Computed values

When water-solvated ScCl2(H2O)-NHSc(OH)2(H2O) (pre-attack state, target bond denoted by the dash) is calculated with ωB97M-V/SMD//B3LYP-D4, the Wiberg index of the scissile Sc–N bond to the leaving group is 0.54, the q_IAO(central Sc) is 1.23 e, the leaving-nitrogen IAO charge is -1.03 e, the energy of the highest occupied molecular orbital is -10.532 eV and the LUMO energy level (E_LUMO, potentially a diffuse state) is 0.423 eV.